compound  space group  functional  result
Na8PdBi7Sb2 (sodium palladium bismuth antimonide)  Pm  r2SCAN+rVV10  energy relative to competing phases 22 meV/atom
HfIrGe  P-62m  PBEsol  average volume per atom 16.1 Å3/atom
Th3C2N  P-3m1  r2SCAN  calculated band gap 0.00 eV
YAgS2 (yttrium silver sulfide)  P-3m1  r2SCAN  clamped-ion permittivity ε_∞ computed with the r2SCAN functional 7.54